Simulation summary

We ran HSE on LaSnOSe2 (space group P4/nmm) and found that its calculated band gap E_g is 0.00 eV.
When monoclinic Ti₃Ni₂Si₄ (space group C2/m) is calculated with HSE, the calculated band gap E_g is 0.00 eV.